Simulation summary

We ran rev-vdW-DF2 on adsorbed Al(CH3CH(CH2)CH3)3 on the aluminum-terminated (100) surface of RuAl (remark: this method missed its lab check) and found that its adsorption energy (negative if bound) is -1.55 eV and its formation energy (against Al(s), CH4(g) and H2(g)) is 6.25 eV. We ran r²SCAN+rVV10 on the reaction Hf(NMe2)4 → Hf(NMe2)3* + NMe2* (Hf(NMe2)4 = tetrakis(dimethylamido)hafnium) at a full inhibitor layer of isopropanol (bound by iPrOH → C3H7O* + ½ H2; 4.0 per nm²) on bare W(110) (1.48 nm² cell) (remark: not checked against measurements) and found that its reaction energy (from the separated reactants to the adsorbed products) is 1.43 eV. When an O atom (bonded to 2 Ga and 1 Zn; 3.99 Å from the defect) at an O vacancy (charge 0; the missing O was bonded to 2 In and 2 Ga; nearest metals In at 1.9 Å, Ga at 2.2 Å, In at 2.3 Å, Ga at 2.4 Å and In at 2.9 Å) in non-crystalline In–Ga–Zn oxide with [In]:[Ga]:[Zn] = 3:2:1 is calculated with DFT-r2SCAN (remark: such values missed their lab check; a learned potential made the glass; the sign means little, as η is near 1), the quadrupole coupling C_Q of ¹⁷O is -4.07 MHz and the field-gradient asymmetry η is 0.90. We ran r²SCAN + Boltzmann transport on AlB2-type NbB2 (remark: this method missed its lab check) and found that its phonon-limited resistivity at 673 K (along a) is 26.2 μΩ cm, its phonon-limited resistivity at 673 K (along c) is 25.6 μΩ cm and its phonon-limited resistivity at 673 K (averaged over directions) is 26.0 μΩ cm. We ran rev-vdW-DF2 on the adsorbed Ta(CH3OH)(CH3O)(NH) species on the N-terminated (10-11) facet of ε-phase TaN and found that its shortest bond from adsorbate Ta to surface N is 2.13 Å, its shortest bond from adsorbate Ta to surface Ta is 2.72 Å, its shortest bond from adsorbate O to surface Ta is 2.15 Å, its shortest bond from adsorbate N to surface Ta is 2.17 Å, its longest Ta-O bond length within the adsorbate is 2.13 Å and its longest C-O bond length within the adsorbate is 1.46 Å. We ran harmonic transition-state theory on r²SCAN+rVV10//rev-vdW-DF2 on the reaction of adsorbed HCl with adsorbed O to give adsorbed OH and adsorbed Cl on the (110) surface of CoAl terminated by both Al and Co (remark: the same calculation in rev-vdW-DF2 missed its lab check on barriers; the slab's lower magnetic state isn't used) and found that its log10 of the forward rate constant in s⁻¹ (200 °C, per site at unit coverages) is 13.0, its log10 of the forward rate constant in s⁻¹ (300 °C, per site at unit coverages) is 13.1, its log10 of the forward rate constant in s⁻¹ (400 °C, per site at unit coverages) is 13.1 and its log10 of the backward rate constant in s⁻¹ (300 °C, per site at unit coverages) is 0.6. When O on C's site next to a vacancy of Si in 3C-SiC (F-43m) (3C polytype, charge +1, spin 3/2, about C3v symmetry, nucleus: Si with 4 C at 1.85 to 1.89 Å, 1.85 Å from the atom with the most spin, mean of 3 alike) is calculated with DFT-HSE06 (remark: a state with opposed spins is lower; not HSE06's ground state; the isotropic part lacks core polarization), the isotropic ²⁹Si hyperfine coupling a is 11.1 MHz and the axial ²⁹Si hyperfine coupling b (A∥ = a + 2b) is 0.12 MHz. We ran LAK on r²SCAN geometries on an O atom (bonded to 4 In at 2.14 to 2.40 Å) in amorphous In-Ga oxide (In:Ga = 3:1) (defect-free, quenched sample 4) (remark: such values missed their lab check; a learned potential made the glass) and found that its quadrupole coupling C_Q of ¹⁷O is 3.17 MHz. We ran DFT-r2SCAN on an O atom (neighbours Ga at 1.85 Å (which has 4 O), Ga at 1.87 Å (4 O), Zn at 2.02 Å (4 O)) in low-density amorphous structure of InGaZnO4 at 5.53 grams per cubic centimetre (pristine structure from quench run 2) (remark: not checked against measurements; a learned potential made the glass) and found that its initial-state O 1s binding-energy shift (relative to its element's mean in the defect-free film) is 0.29 eV. When wz-Zn0.67Mg0.33O with a cation-site Sr concentration of 8.33% (fully relaxed, single Zn28Mg16Sr4O48 SQS) is calculated with r²SCAN+rVV10, the mean Born effective charge of O (perpendicular to c) is -2.00 e and the mean Born effective charge of O (along c) is -2.05 e. When the loss of one H atom from adsorbed CH3C(CH2)CH2 to the Al/Ir-terminated IrAl(110) surface, leaving CH3C(CH)CH2* and H* is calculated with RPBE//rev-vdW-DF2, the activation barrier from the adsorbed reactant is 0.66 eV. When cyclo[C(CH2CH3)(SiCl)CHCHCHCH]* decomposition to adsorbed ethylcyclopentadienyl and SiCl* over Ni/Si-terminated NiSi(111) is calculated with RPBE//rev-vdW-DF2 (remark: not checked against measurements; the surface itself rearranges), the reaction energy (each species adsorbed separately) is -0.78 eV. When Ti(OiPr)4 adsorbed on β-Si3N4(0001) with 6.0 NH2 and 6.0 NH per nm² (molecular adsorption, coverage 0.67 nm⁻²) is calculated with r²SCAN+rVV10, the shortest bond from adsorbate Ti to surface N is 2.39 Å, the shortest hydrogen bond (N-H···O, from the surface's H to the acceptor) is 2.05 Å, the largest change in Ti-O bond length on adsorption is 0.058 Å and the largest change in C-O bond length on adsorption is 0.014 Å. We ran rev-vdW-DF2 on the reaction Ti(NH3)(Cp)* → Ti(Cp)* + NH3* on N/Ti-terminated TiN(100) (remark: the saddle has no imaginary mode on a rigid slab) and found that its Ti-N distance in the transition state (breaking bond) is 3.17 Å, its net Bader charge on the adsorbate in the transition state is 0.43 e and its zero-point correction to the forward barrier is 0.00 eV. When H2/(2×1)-O/Mo(110) with half a monolayer of threefold-site O (molecular adsorption, coverage 0.89 nm⁻²) is calculated with r²SCAN+rVV10, the deformation energy of the surface is 0.15 eV, the deformation energy of the adsorbate is 0.18 eV, the interaction energy of the deformed adsorbate and surface is -0.44 eV, the nonlocal dispersion term of the adsorption energy is -0.08 eV, the zero-point energy change on adsorption is 0.11 eV and the highest harmonic wavenumber of the adsorbate is 2712 cm-1. We ran DFT-HSE06 on interstitial N in wurtzite GaN (P63mc) (charge 0, spin 1/2, about Cs symmetry, nucleus: Ga with 4 N at 1.90 to 1.93 Å, 1.9 Å from the atom with the most spin) and found that its quadrupole coupling eQVzz/h of ⁶⁹Ga is 13.8 MHz, its field-gradient asymmetry η is 0.88, its net spin on the atom (in its Voronoi cell) is 0.004 electrons, its net s spin on the atom (in its PAW sphere) is -0.004 electrons, its net p spin on the atom (in its PAW sphere) is -0.008 electrons and its net d spin on the atom (in its PAW sphere) is 0.009 electrons.